Calculated properties

rev-vdW-DF2//r²SCAN+rVV10 run on amorphous HfO2 surface with an OH density of 6.7 nm⁻², reaction [C4H10O3Si]H* + HfCl4 → [C4H10O3Si]HfCl3* + HCl at a full inhibitor layer of butyltrihydroxysilane (bound by Si(nBu)(OH)3 + OH* → SiC4H11O3* + H2O; 4.2 per nm²), less one molecule per cell,, 1.19 nm² cell (remark: not checked against measurements; one patch of a glass that a learned potential made; the reference layer relaxed to a lower form) finished: reaction energy (from the separated reactants to the separated products) = -0.10 eV